First-principles data

## amorphous In-Zn oxide (In:Zn = 5:1), O atom (bonded to 2 In and 1 Zn; to 3 In and 1 Zn without the defect; 3.23 Å from the defect) at interstitial H (charge +1; as a hydroxyl; nearest metals Zn at 2.2 Å, In at 2.5 Å, In at 2.5 Å, Zn at 2.7 Å and In at 2.8 Å)
r²SCAN results
remark: not checked against measurements; a learned potential made the glass; without the cell's charged background, about 0.2 eV higher per unit of positive charge; with the core hole its sign may differ
initial-state O 1s binding-energy shift (relative to its element's mean in the defect-free film): -0.24 eV
initial-state O 1s binding-energy shift (relative to the same atom without the defect): -0.42 eV

## amorphous In-Ga-Zn oxide (In:Ga:Zn = 3:2:1), O atom (neighbours In at 2.16 Å (which has 5 O), In at 2.17 Å (6 O), In at 2.28 Å (4 O), In at 2.59 Å (5 O); 3.4 Å from the defect) at an O vacancy (charge 0; the missing O was bonded to 2 In and 2 Ga; nearest metals In at 2.1 Å, In at 2.1 Å, Ga at 2.1 Å, Ga at 2.4 Å and In at 3.5 Å)
r²SCAN results
remark: not checked against measurements; a learned potential made the glass; with the core hole its sign may differ
initial-state O 1s binding-energy shift (relative to its element's mean in the defect-free film): -0.65 eV
initial-state O 1s binding-energy shift (relative to the same atom without the defect): -0.34 eV

## a-InGaZnO4 (low density, 5.53 g/cc), O atom (bonded to 1 Ga and 2 Zn; 3.34 Å from the defect) at an O vacancy holding two H (charge 0; as two H on metals; the missing O was bonded to 1 Ga and 2 Zn; nearest metals Zn at 1.7 Å, Ga at 2.2 Å, Zn at 2.6 Å, Zn at 3.3 Å and Ga at 3.7 Å)
r²SCAN results
remark: not checked against measurements; a learned potential made the glass; includes a lasting rearrangement of the glass; with the core hole its sign may differ
initial-state O 1s binding-energy shift (relative to its element's mean in the defect-free film): -0.38 eV
initial-state O 1s binding-energy shift (relative to the same atom without the defect): 0.08 eV

## amorphous indium-zinc oxide (1:2 In:Zn), O atom (bonded to 1 In and 3 Zn; 3.95 Å from the defect) at an O vacancy (charge 0; the missing O was bonded to 2 In and 2 Zn; nearest metals In at 2.0 Å, Zn at 2.0 Å, Zn at 2.1 Å, In at 2.4 Å and Zn at 3.4 Å)
r²SCAN results
remark: not checked against measurements; a learned potential made the glass; it may ionize in a larger cell; with the core hole its sign may differ
initial-state O 1s binding-energy shift (relative to its element's mean in the defect-free film): 0.08 eV
initial-state O 1s binding-energy shift (relative to the same atom without the defect): -0.06 eV